{"compound": "monoclinic ordered GeSb2Se0.5Te3.5", "space_group": "Cm", "system": "two-dimensional (2D) nanosheet, thickness of 2 layers", "method": "rVV10", "cleaving energy [J m-2]": 0.46}
{"compound": "WMoS3Se", "space_group": "Pm", "system": "sheet, 2 layers", "method": "PET-MAD-S 1.6+D3(BJ) (machine-learned potential)", "cleaving energy [J m-2]": 0.48}